Computed values

Within r2SCAN+rVV10, beryllium (0001) [P6₃/mmc] on titanium nitride (100) [Fm-3m] is found to have an ideal work of separation (W_sep) of 1.58 J/m^2, a shortest interatomic distance across the interface of 1.73 angstrom and a contact potential of 2.53 eV.

scandium digermanide (010) [Cmcm] on Bi₂TeO₆ (010) [Cmce] was studied in r2SCAN+rVV10, where its shortest interatomic distance across the interface equals 2.04 angstrom and its interface dipole barrier equals -3.13 eV.

Sc4HfN5 (Immm) (partner: Cu(111)) was studied in r2SCAN+rVV10, where its r2SCAN+rVV10 work of adhesion Wad with Cu(111) equals 1.71 J/m^2, its ratio of work of adhesion to work of cohesion for the interface with Cu(111) (DFT, r2SCAN+rVV10) equals 0.46 and its interface energy with Cu(111) (r2SCAN+rVV10) equals 1.86 J/m^2.

sodium phosphide (0001) [P6₃/mmc] on a molybdenum ditelluride (0001) [P6₃/mmc] substrate was studied in r2SCAN+rVV10 with HSE06 band edges, where its valence band offset (Na₃P relative to MoTe₂) equals 0.778 eV and its conduction band offset (Na₃P relative to MoTe₂) equals 0.727 eV.

beryllium fluoride (10-10) [P3₁21] on copper indium sulfide (101) [I-42d] was studied in r2SCAN+rVV10, where its ideal work of separation (W_sep) equals 0.747 J/m^2, its shortest interatomic distance across the interface equals 2.07 angstrom and its interface dipole barrier equals 1.04 eV.

Within r2SCAN+rVV10 with HSE06 band edges, zinc oxide (10-10) [P6₃mc] on a magnesium germanium arsenide (100) [I-42d] substrate is found to have a valence band offset (ZnO relative to MgGeAs₂) of -2.55 eV and a conduction band offset (ZnO relative to MgGeAs₂) of -1.54 eV.

Within r2SCAN+rVV10, aluminum (111) [Fm-3m] on aluminum diboride (0001) [P6/mmm] is found to have an ideal work of separation (W_sep) of 2.58 J/m^2, a shortest interatomic distance across the interface of 2.18 angstrom and a contact potential of -1.84 eV.

KSmS₂ (10-14) [R-3m] on a gallium oxide (100) [C2/m] substrate was studied in r2SCAN+rVV10 with HSE06 band edges (remark: 4f levels left out), where its valence band offset (KSmS₂ relative to Ga₂O₃) equals 2.15 eV and its conduction band offset (KSmS₂ relative to Ga₂O₃) equals 1.07 eV.